First-principles data

When Hf2Ti2Cr3N7 (space group R3m) is calculated with DFT-PBEsol, the formation energy is -1.30 eV/atom. When Zr3TiTa4Ge4 (space group Amm2) is calculated with SOGGA11, the formation energy is -0.71 eV/atom. We ran DFT-PBEsol on AgCu4Al2 (space group I4/mmm) and found that its formation energy is -0.15 eV/atom. When Al2Se2S (space group P1) is calculated with PET-MAD-S 1.6 (machine-learned potential), the formation energy is -1.09 eV/atom.